Computed values

When Co1 Fe2 O6 Tc1 in R3, No. 146 is calculated with r²SCAN+U, the energy advantage of parallel spin alignment over the best alternative arrangement is -205 meV per magnetic atom.
We ran r²SCAN+U on Ca2Fe2O5 in Pmc21 and found that its energy advantage of parallel spin alignment over the best alternative arrangement is -239 meV per magnetic atom.
When Cl1 H1 Mn1 O1 in Pmn21, No. 31 is calculated with r²SCAN+U+rVV10, the energy advantage of parallel spin alignment over the best alternative arrangement is -30 meV per magnetic atom.
When Na11Mn2I4Cl11 in I-4m2 is calculated with r²SCAN+U+rVV10, the energy advantage of parallel spin alignment over the best alternative arrangement is -52 meV per magnetic atom.
When Cl6 Cs2 Ni1 Sn1 in Fm-3m, No. 225 is calculated with r²SCAN+rVV10, the energy advantage of parallel spin alignment over the best alternative arrangement is -54 meV per magnetic atom.
When Ba2 O6 Re1 Ti1 in R-3m, No. 166 is calculated with r²SCAN+U, the energy advantage of parallel spin alignment over the best alternative arrangement is -382 meV per magnetic atom.
We ran r²SCAN+rVV10 on Cl6 Co2 Rh1 in Pnnm, No. 58 and found that its energy advantage of parallel spin alignment over the best alternative arrangement is -16.7 meV per magnetic atom.
When Fe2VO5 in C2/c is calculated with r²SCAN+U, the energy advantage of parallel spin alignment over the best alternative arrangement is -71 meV per magnetic atom.
When Be3 Cr1 H1 O5 in P-3m1, No. 164 is calculated with r²SCAN+rVV10, the energy advantage of parallel spin alignment over the best alternative arrangement is -154 meV per magnetic atom.
When molybdenum(II) chloride in C2/m, No. 12 is calculated with r²SCAN+U+rVV10, the energy advantage of parallel spin alignment over the best alternative arrangement is -486.7 meV per magnetic atom.
When Ca2 H3 Mn1 O5 in P-1, No. 2 is calculated with r²SCAN+U+rVV10, the energy advantage of parallel spin alignment over the best alternative arrangement is -23 meV per magnetic atom.
We ran r²SCAN on Fe2 Li2 Mn1 O5 in P1, No. 1 and found that its energy advantage of parallel spin alignment over the best alternative arrangement is -395 meV per magnetic atom.
When Cs1 Mn2 Sb3 Zn2 in P63/mmc, No. 194 is calculated with r²SCAN+rVV10, the energy advantage of parallel spin alignment over the best alternative arrangement is -185 meV per magnetic atom.
We ran r²SCAN on As4 Mn5 Na2 in R-3m, No. 166 (remark: the magnetic order is undecided) and found that its energy advantage of parallel spin alignment over the best alternative arrangement is -315 meV per magnetic atom.
When FeNbI6 in P-31m is calculated with r²SCAN+U+rVV10 (remark: the magnetic order is undecided), the energy advantage of parallel spin alignment over the best alternative arrangement is 0.0 meV per magnetic atom.
We ran r²SCAN+U+rVV10 on Rb3Fe2Br2Cl7 in C2/m and found that its energy advantage of parallel spin alignment over the best alternative arrangement is -78.4 meV per magnetic atom.
We ran r²SCAN+U+rVV10 on F23 Mn12 in Imm2, No. 44 and found that its energy advantage of parallel spin alignment over the best alternative arrangement is -13 meV per magnetic atom.
When Mn5 P2 Se2 in Pccm, No. 49 is calculated with r²SCAN, the energy advantage of parallel spin alignment over the best alternative arrangement is -499 meV per magnetic atom.
We ran r²SCAN+rVV10 on F5 Nb2 O7 V2 in P1, No. 1 and found that its energy advantage of parallel spin alignment over the best alternative arrangement is -1 meV per magnetic atom.
We ran r²SCAN+rVV10 on Cr3 Cs2 S4 in Cm, No. 8 (remark: the magnetic order is undecided) and found that its energy advantage of parallel spin alignment over the best alternative arrangement is -191 meV per magnetic atom.
When Co2 Fe1 Mn1 in Fm-3m, No. 225 is calculated with r²SCAN, the energy advantage of parallel spin alignment over the best alternative arrangement is 260 meV per magnetic atom.
We ran r²SCAN+U on orthorhombic sodium manganese dioxide and found that its energy advantage of parallel spin alignment over the best alternative arrangement is -74.6 meV per magnetic atom.
When Gd2 Si2 Zn1 in P4/mbm, No. 127 is calculated with r²SCAN, the energy advantage of parallel spin alignment over the best alternative arrangement is -22 meV per magnetic atom.
We ran r²SCAN+U on Cr1 Mn3 O8 in P1, No. 1 and found that its energy advantage of parallel spin alignment over the best alternative arrangement is -14 meV per magnetic atom.